{"formula": "Sc4Zn", "sg": "I4/mmm", "xc": "DFT-PBEsol", "E_form [eV atom⁻¹]": -0.1}
{"formula": "Hf2SiN", "sg": "P63/mmc, #194", "xc": "DFT-r2SCAN", "E_form [eV atom⁻¹]": -1.2}
{"formula": "CdBeTe2", "sg": "P-4m2, #115", "xc": "r2SCAN+rVV10", "E_form [eV atom⁻¹]": -0.4}
{"formula": "ScPdZn", "sg": "Cmcm, #63", "xc": "DFT-r2SCAN", "E_form [eV atom⁻¹]": -0.7}
{"formula": "La2Sc2O", "sg": "P4/mmm, #123", "xc": "DFT-r2SCAN", "E_form [eV atom⁻¹]": -1.3}
{"formula": "β-TeO3", "experiment": "formation enthalpy -348 kJ/mol (298 K)", "xc": "DFT-HSE06", "E_form [eV atom⁻¹]": -0.8}
{"formula": "ScPd6In8", "sg": "R-3, #148", "xc": "DFT-r2SCAN", "E_form [eV atom⁻¹]": -0.6}
{"formula": "Ac2AuO2", "sg": "I4/mmm", "xc": "DFT-r2SCAN", "E_form [eV atom⁻¹]": -2.7}